Calculations on the reaction Ru(EtCp)2* → Ru(cyclo[C(CHCH3)CHCHCHCH])(EtCp)* + H* on Ru(0001) precovered with 7.5 O per nm² (1.59 nm² cell) with harmonic transition-state theory on r²SCAN+rVV10//rev-vdW-DF2 (remark: the same calculation in rev-vdW-DF2 missed its lab check on clean surfaces' barriers; the barrier may be too high, as the path starts above the reactants' lowest state; any barrier to entering the layer is left out; may be too fast, as any rise to the separated fragments isn't counted) yield a log10 γ (reaction probability per gas-phase collision with the surface, no blocking by the layer, 300 °C) of 0.0.
With harmonic transition-state theory on optB88-vdW//rev-vdW-DF2, we obtain for MoF5(a) → MoF4(a) + F(a) on the Mo(110) surface with a preadsorbed boron density of 23.2 atoms/nm² (1.12 nm² cell) (remark: the same calculation in rev-vdW-DF2 missed its lab check on clean surfaces' barriers; the saddle has no imaginary mode on a rigid slab) a log10 of the probability of reaction per surface impingement from the gas at 300 °C of 0.0.